Calculated properties

PBEsol predicts that LaH2F (P6/mmm) has a lattice constant a of 4.138 Å, a lattice constant c of 4.610 Å, a density of 3.884 g/cm³, a mean distance to the nearest neighbour of 2.347 Å, a shortest distance from La to its first shell of neighbours of 2.305 Å and a longest distance from La to its first shell of neighbours of 2.389 Å.

LDA gives Hg7SeSTe5 (#8) (+1.5% biaxial strain in the (001) plane) an energy relative to the unstrained cell of 3.358 meV/atom and a mean in-plane stress, positive in tension of 1.144 GPa.

PBE predicts that Zn2EuNa (#123) (at 1 GPa) has a calculated band gap of 0.00 eV.

PBE predicts that C1b PtMnSb has a net magnetic moment of 1.35 μB/atom. Experiment gives it a saturation moment per atom of 1.32 μB (ground state).

PBEsol gives VTaSe5 (#107) (at 2 GPa) a density of states within about 0.2 eV of the Fermi level of 0.636 states/eV per atom.

PBE predicts that YbNaSe2 (#166) (-3% uniaxial strain along [1-100]) (remark: 4f levels left out) has a uniaxial stress, positive in tension of -2.408 GPa.

PBEsol gives Ti2ZrHfO8 (#115) (-0.8% biaxial strain in the (110) plane) a lattice constant a of 3.885 Å, a lattice constant c of 10.01 Å, a density of 5.425 g/cm³, a mean distance to the nearest neighbour of 1.974 Å, a shortest distance from Ti to its first shell of neighbours of 1.959 Å and a longest distance from Ti to its first shell of neighbours of 1.975 Å.

r²SCAN gives NiAgAsCl (#160) (at 10 GPa) a density of states within about 0.2 eV of the Fermi level of 0.518 states/eV per atom and a mean Fermi velocity of 3.436 10⁵ m/s.